Calculated properties

Calculations on the reaction O-AlEt2* + O3 → O-AlEt(CH2CH2-OOOH)* (oxidant's insertion; following O-H* + AlEt3 → O-AlEt2* + C2H6; the grafted Al is bonded to one O and one OH of the surface) on α-cristobalite SiO2(101) with 4.9 Q3 silanols (single Si-OH) per nm² (1.63 nm² cell) with rev-vdW-DF2//r2SCAN+rVV10 (remark: not checked against measurements; a higher saddle may lie on the way; a lower path may exist; a spin crossing wasn't calculated; a structure isn't fully relaxed; an electron probably moves on adsorption; its electronic state is in doubt; one determinant describes ozone poorly; the surface has already gained unpaired spins) yield an activation energy from the adsorbed state of 0.68 eV.